DFT results

According to r2SCAN meta-GGA, Ti₄NbPt₅ (space group P4/mmm) has a fastest magnon speed of 8.5 km/s.
According to r2SCAN+rVV10, Pb(111) on SiO2(111) (α-cristobalite structure) (remark: this method failed a lab check: a work of adhesion's change between two substrates) has a work of separation of 0.19 J/m², a work of adhesion (at most twice the metal's surface energy) of 0.19 J/m² and a contact angle of 126 degrees. When Pb on SiO2 is measured, the work of adhesion is 0.218 J/m² (1198 K, liquid metal, in Ar, sessile drop).
At the r2SCAN meta-GGA level, Ti₂NbPt₃ (space group Imma) shows a field gradient's asymmetry (Nb) of 0.19.
According to r2SCAN meta-GGA, recoil-free γ-ray resonance absorption by iridium-193 in LaIrIn (space group Pnma) has a quadrupole splitting (Ir) of 4.35 mm/s, a field gradient Vzz (Ir) of 26.8 ×10²¹ V/m² and a field gradient's asymmetry (Ir) of 0.56.
According to r2SCAN+SOC, HfGeTe (space group P4/nmm) (remark: The undoped crystal's own electrons and holes change the coefficient by 10 μV/K or more up to 10²¹ per cm³ at 300 K, up to 10²¹ at 600 K and up to 10²¹ at 900 K, and the second set's often at heavier doping and lower temperature too. Those values, of which some even have their sign reversed, hang on the overlap, and on giving electrons and holes the same relaxation time. r2SCAN can close a real gap. HSE06 gives these bands no gap) has a undoped Seebeck coefficient (300 K) of 1 μV/K, a undoped Seebeck coefficient (600 K) of 1 μV/K and a undoped Seebeck coefficient (900 K) of 4 μV/K.
At the r2SCAN+U level, Cu₂F₃ (space group P1̄) shows a magnetisation of 0.19 T.
At the r2SCAN+rVV10 level, recoil-free γ-ray resonance absorption by iridium-193 in IrTeSe (space group P3m1) shows a quadrupole splitting (Ir) of 0.90 mm/s, a field gradient Vzz (Ir) of 5.82 ×10²¹ V/m² and a field gradient's asymmetry (Ir) of 0.00.
According to r2SCAN with HSE06 band edges, the Ta_Zn defect in indium gallium zinc oxide (space group R3m) (at the defect's most favorable μ limit) (remark: further charges may be stable) has a formation energy with Fermi level in mid gap of -2.44 eV.